Calculated properties

DFT (r2SCAN) run on alpha-quartz SiO2 (space group P3221), C on O's site next to interstitial Cu, charge -1 (remark: such values missed their lab check) finished: initial-state chemical shift of the silicon 2p binding energy for one atom 0.7 Å from the centre of the defect, referenced to the perfect lattice = -1.40 eV, initial-state chemical shift of the oxygen 1s binding energy for one atom 1.2 Å from the centre of the defect, referenced to the perfect lattice = 0.03 eV, initial-state chemical shift of the oxygen 1s binding energy for one atom 1.6 Å from the centre of the defect, referenced to the perfect lattice = -1.03 eV, initial-state chemical shift of the oxygen 1s binding energy for one atom 1.8 Å from the centre of the defect, referenced to the perfect lattice = -0.95 eV, initial-state chemical shift of the oxygen 1s binding energy for one atom 3.2 Å from the centre of the defect, referenced to the perfect lattice = -2.42 eV, initial-state chemical shift of the oxygen 1s binding energy for one atom 3.4 Å from the centre of the defect, referenced to the perfect lattice = -0.92 eV
ωB97X-D3(BJ) run on gaseous OBr2⁺, doublet, cation of: oxygen dibromide finished: distance from central O to ligand Br = 1.765 Å, angle between two O–Br bonds = 120 deg
DD-PBE0 on HSE06 geometries run on diamond cubic Si (space group Fd-3m), B on Si's site next to S on Si's site, charge 0, spin 1/2, about C3v symmetry, nucleus: Si with 1 S at 2.33 Å and 3 Si at 2.34 to 2.37 Å, 4.37 Å from the atom with the most spin, mean of 3 alike (remark: probably depends on the cell's size) finished: site spin magnetisation (Voronoi-cell integration) = 0.047 electrons
RPBE + harmonic transition-state theory on rescaled rev-vdW-DF2 geometries and vibrations run on outward migration of fluorine at the Mo(321) stepped surface, 1.8 F atoms/nm², from its most stable site up to 2.15 Å deep to that on the surface (remark: not checked against measurements; a host atom moved far off its site) finished: lg(k/s⁻¹) at 200 °C = 8.9, lg(k/s⁻¹) at 300 °C = 9.5, lg(k/s⁻¹) at 400 °C = 10.0
r2SCAN molecular dynamics run on cubic SiC (space group F-43m), primary C recoil, bonded to 4 Si, 184-atom cell at 0 K, kicked along [0.32 -0.48 1], 26° from pointing at a bonded neighbour, on a line that passes 0.8 Å from the Si atom 1.7 Å ahead, one trajectory after a recoil of 39.1 eV finished: final number of carbon vacancies (V_C) = 1, final number of silicon vacancies (V_Si) = 0.00, residual misplaced atom count (interstitial, shifted or anti-site) = 2, number of same-species replacements = 0.00, distance between the initial and final positions of the primary knock-on atom (PKA) = 4.0 Å
harmonic transition-state theory on rev-vdW-DF2 run on the reaction CH2C* → CHC* + H* on Si-terminated NiSi2(111) (remark: this method missed its lab check on barriers) finished: lg(k_fwd/s⁻¹) at 200 °C = -0.1, lg(k_fwd/s⁻¹) at 300 °C = 2.4, lg(k_fwd/s⁻¹) at 400 °C = 4.2, 300 °C reverse rate constant per site at unit coverages, log10(k/s⁻¹) = 6.9
B2GP-PLYP-D3(BJ)//ωB97X-D3(BJ) run on gas-phase reaction e + RuOBr4 → RuBr4 + O⁺ + 2e (remark: not checked against measurements) finished: thermochemical onset at 0 K = 17.52 eV
r2SCAN+rVV10 on rescaled rev-vdW-DF2 geometries run on O diffusion toward the bulk at the Ir(111) surface, the most weakly bound atom of an adsorbed layer of 10.3 O atoms/nm² (6 per cell), with the others left on the surface, from its most stable site up to 2.15 Å deep to that 2.15 to 4.3 Å deep (remark: not checked against measurements) finished: overall ΔE‡ (no ZPE correction) = 3.21 eV
ωB97M-V/SMD//B3LYP-D4 with 12 explicit outer waters run on formation of [In(C6H4NO2)(H2O)4]²⁺ and 2 H2O from [In(H2O)6]³⁺ and C6H4NO2⁻ in aqueous solution, ligand, in any protonation state: picolinate (remark: this method missed its lab check; the method's mean absolute error on like measurements is 1.8 log units) finished: log K for binding at 25 °C = 10.1, standard Gibbs energy of reaction (Δ_rG°) at 25 °C = -57.4 kJ mol⁻¹
r2SCAN+rVV10 run on TiO2:Zn,Ta (rutile, 1 Zn_Ti + 2 Ta_Ti in 8 f.u.), lowest arrangement found, stress-free, space group Imm2, the ideal rutile cell's axes a ≤ b (remark: not checked against measurements; functionals disagree on whether it's polar; the cell is polar, so this may be a frozen ferroelectric's response; undoped rutile TiO2 comes out much too soft; includes local shifts around the defects) finished: ionic polarization calculated from formal charges = 4.2 μC/cm2
ωB97M-V//PBE0-D3(BJ) run on gaseous CoO finished: energy of the broken-symmetry doublet relative to the quartet = 66.6 kJ/mol
DD-PBE0 on HSE06 geometries run on rutile (TiO2), H_i, charge 0, spin 1/2, about C1 symmetry, nucleus: Ti with 6 O at 1.88 to 2.02 Å, 2.83 Å from the atom with the most spin (remark: not checked against measurements) finished: nuclear quadrupole coupling constant C_Q of ⁴⁷Ti = 24.3 MHz
ωB97M(2)//PBE0-D3(BJ) run on the gas-phase reaction SnMe3(nPr) → SnHMe3 + propene (remark: not checked against measurements) finished: reaction enthalpy ΔH_r at T = 298 K = 98.6 kJ mol⁻¹
RPBE-D3//r2SCAN+rVV10 run on MoO2Cl2 adsorbed on bare rutile SnO2(110), coverage 0.78 per nm², intact (remark: not checked against measurements; partly dissociated, with a bond stretched by over 18%; depends on the slab's thickness; at best metastable, as a reacted form is lower in r2SCAN+rVV10; a bond of the surface opens) finished: energy of adsorption, negative when adsorption is favorable = -1.45 eV
ωB97M(2)//PBE0-D3(BJ) run on gas-phase reaction N2 → 2 N (remark: not checked against measurements) finished: reaction enthalpy Δ_rH at T = 298 K = 934.4 kJ mol⁻¹
rev-vdW-DF2 run on the reaction C6H6* → cyclo[CCHCHCHCHCH]* + H* on Al-terminated Al3Ti(110) (remark: this method missed its lab check) finished: activation energy (E_a) relative to the adsorbed reactant state = 1.43 eV, energy of the activated complex relative to the reactant in the gas phase = 0.92 eV